Calculated properties

Cr1 Te2 Tl1 (P-3m1, #164), (0001)-oriented surface by r2SCAN meta-GGA → E_vac − E_F 3.32 eV
Nb1 V2 (Fd-3m, #227), (210)-oriented surface by r2SCAN meta-GGA → E_vac − E_F 3.75 eV
ScGeSe3 (Cmc21), (010) surface by r²SCAN+D4 → E_vac − E_F 5.74 eV
Rh2 Sc3 Y2 (C2/m, #12), (100)-oriented surface by DFT (PBEsol) → E_vac − E_F 3.20 eV
BaPd3Sn2 (P6mm), (10-10) surface by r2SCAN meta-GGA → E_vac − E_F 3.05 eV
Au2 Ni4 Si7 (C2/m, #12), (11-1)-oriented surface, no spin by r2SCAN meta-GGA → E_vac − E_F 4.97 eV
Co3 Mg2 Si1 (R-3m, #166), (10-17)-oriented surface by r2SCAN meta-GGA → E_vac − E_F 3.97 eV
Co3Ga2Ge2 (R-3m), (01-12) surface, no spin by r²SCAN+rVV10 → E_vac − E_F 4.70 eV
A15 Nb3Al, (310)-oriented surface by r²SCAN+rVV10 → E_vac − E_F 4.10 eV
Hf3 Sn1 (P6_3/mmc, #194), (0001)-oriented surface by r²SCAN+rVV10 → E_vac − E_F 4.31 eV
B1 Fe6 Ge2 (P-62m, #189), (10-10)-oriented surface by r2SCAN meta-GGA → E_vac − E_F 4.63 eV
Ir3 Mo1 Ti4 (I4/mmm, #139), (314)-oriented surface by r2SCAN meta-GGA → E_vac − E_F 3.89 eV
Al2 La2 Sn1 (P4/mbm, #127), (301)-oriented surface by r2SCAN meta-GGA → E_vac − E_F 3.30 eV
Cd1 Eu3 O1 (Pm-3m, #221), (210)-oriented surface by r2SCAN meta-GGA → E_vac − E_F 2.66 eV
Ge3 Zr5 (P6_3/mcm, #193), (10-12)-oriented surface by DFT (PBEsol) → E_vac − E_F 3.88 eV
Cu3Au-type Pt3Pb, (221)-oriented surface by r2SCAN meta-GGA → E_vac − E_F 4.40 eV
As6 Pt4 Sr1 (C2/c, #15), (010)-oriented surface by r2SCAN meta-GGA → E_vac − E_F 4.56 eV
In2 Sb1 Te3 (Immm, #71), (103)-oriented surface by RPBE → E_vac − E_F 4.30 eV
ScMoGe (Pnma), (001) surface by r2SCAN meta-GGA → E_vac − E_F 3.80 eV
Ta4VSi3 (I4/mcm), (101) surface by r2SCAN meta-GGA → E_vac − E_F 4.18 eV
Mn1 N3 Nd2 (Immm, #71), (001)-oriented surface by r2SCAN meta-GGA → E_vac − E_F 2.87 eV
Ba1 S8 Zr4 (R-3m, #166), (0001)-oriented surface by r²SCAN+rVV10 → E_vac − E_F 2.20 eV
Ir1 Pm1 Si2 (Cmcm, #63), (100)-oriented surface by r2SCAN meta-GGA → E_vac − E_F 4.11 eV
Ir1 Si1 Zr1 (Pnma, #62), (210)-oriented surface by r2SCAN meta-GGA → E_vac − E_F 4.37 eV